compound, space group, functional, result
anatase TiO2, I41/amd, DFT-r2SCAN, elastic stiffness constant C11 364 GPa; elastic stiffness constant C12 159 GPa; elastic stiffness constant C13 153 GPa; elastic stiffness constant C33 209 GPa; elastic stiffness constant C44 50.3 GPa; elastic stiffness constant C66 64.8 GPa
HoFeC2, Amm2, DFT-r2SCAN, elastic stiffness constant C11 201 GPa; elastic stiffness constant C12 66.1 GPa; elastic stiffness constant C13 101 GPa; elastic stiffness constant C22 405 GPa; elastic stiffness constant C23 138 GPa; elastic stiffness constant C33 319 GPa
Ba4InSb4, P42/nmc, r²SCAN+rVV10, elastic stiffness constant C11 49.2 GPa; elastic stiffness constant C12 32.5 GPa; elastic stiffness constant C13 18.5 GPa; elastic stiffness constant C33 58.5 GPa; elastic stiffness constant C44 10.5 GPa; elastic stiffness constant C66 24.4 GPa
scandium zirconium carbide Sc5ZrC4, "C2/m, no. 12", DFT-r2SCAN, elastic stiffness constant C11 263 GPa; elastic stiffness constant C12 59.9 GPa; elastic stiffness constant C13 48.9 GPa; elastic stiffness constant C22 274 GPa; elastic stiffness constant C23 52.0 GPa; elastic stiffness constant C33 212 GPa
strontium palladium tin oxide Sr2PdSn2O8, "C2/m, no. 12", DFT-r2SCAN, elastic stiffness constant C11 158 GPa; elastic stiffness constant C12 67.8 GPa; elastic stiffness constant C13 76.9 GPa; elastic stiffness constant C22 218 GPa; elastic stiffness constant C23 98.7 GPa; elastic stiffness constant C33 176 GPa
La3Cu2AgIn3, P-62m, DFT-r2SCAN, elastic stiffness constant C11 91.0 GPa; elastic stiffness constant C12 30.1 GPa; elastic stiffness constant C13 63.6 GPa; elastic stiffness constant C33 97.6 GPa; elastic stiffness constant C44 38.8 GPa
yttrium iron fluoride YFeF5, "C2/c, no. 15", r²SCAN+U, elastic stiffness constant C46 -8.8 GPa
Co-Ir compound Co3Ir, "Pmm2, no. 25", DFT-r2SCAN, elastic stiffness constant C11 266 GPa; elastic stiffness constant C12 133 GPa; elastic stiffness constant C13 218 GPa; elastic stiffness constant C22 434 GPa; elastic stiffness constant C23 154 GPa; elastic stiffness constant C33 402 GPa
magnesium iridium oxide MgIrO4, "Pnc2, no. 30", DFT-r2SCAN, elastic stiffness constant C44 151 GPa; elastic stiffness constant C55 74.7 GPa; elastic stiffness constant C66 93.5 GPa
Sc-Ag-Sn compound Sc3Ag2Sn, "Cmmm, no. 65", DFT-r2SCAN, elastic stiffness constant C11 132 GPa; elastic stiffness constant C12 42.8 GPa; elastic stiffness constant C13 83.9 GPa; elastic stiffness constant C22 120 GPa; elastic stiffness constant C23 74.6 GPa; elastic stiffness constant C33 91.0 GPa
Ti4InBi, Cmmm, DFT-r2SCAN, elastic stiffness constant C11 165 GPa; elastic stiffness constant C12 54.4 GPa; elastic stiffness constant C13 65.9 GPa; elastic stiffness constant C22 152 GPa; elastic stiffness constant C23 86.0 GPa; elastic stiffness constant C33 189 GPa
Tm6FeSb2, P-62m, r²SCAN+rVV10, elastic stiffness constant C11 121 GPa; elastic stiffness constant C12 48.2 GPa; elastic stiffness constant C13 46.3 GPa; elastic stiffness constant C33 97.8 GPa; elastic stiffness constant C44 56.1 GPa
BaSb, P-6m2, r²SCAN+rVV10, elastic stiffness constant C11 55.5 GPa; elastic stiffness constant C12 31.4 GPa; elastic stiffness constant C13 13.2 GPa; elastic stiffness constant C33 48.1 GPa; elastic stiffness constant C44 18.8 GPa
tin iridium selenide SnIrSe, "P21/c, no. 14", DFT-r2SCAN, elastic stiffness constant C11 233 GPa; elastic stiffness constant C12 82.9 GPa; elastic stiffness constant C13 71.3 GPa; elastic stiffness constant C22 270 GPa; elastic stiffness constant C23 67.1 GPa; elastic stiffness constant C33 240 GPa
CaBr2·4H2O, "P-1, no. 2", r²SCAN+rVV10, elastic stiffness constant C11 51.8 GPa; elastic stiffness constant C12 17.9 GPa; elastic stiffness constant C13 12.8 GPa; elastic stiffness constant C22 46.0 GPa; elastic stiffness constant C23 20.6 GPa; elastic stiffness constant C33 48.7 GPa
Pd-In compound Pd8In, "I4/mmm, no. 139", DFT-r2SCAN, elastic stiffness constant C11 257 GPa; elastic stiffness constant C12 109 GPa; elastic stiffness constant C13 160 GPa; elastic stiffness constant C33 210 GPa; elastic stiffness constant C44 76.3 GPa; elastic stiffness constant C66 25.2 GPa